Calculated properties

crystal  case  functional  remark  passivation reaction energy (negative if exothermic) exchanging atoms with H2 molecules (Fermi level at mid-gap of amorphous In3GaZn2O8) [eV]
complex of one oxygen vacancy and 2 hydrogen atoms near the a-Al2O3/a-In3GaZn2O8 interface  within non-crystalline In3GaZn2O8, 2.6 Å from interface no. 1  r²SCAN  one site in one model; the defect moves or rebonds away from this site; a lower structure may be missing; the passivant doesn't stay bonded at the defect; an unsure charge correction; not checked against measurements  -1.94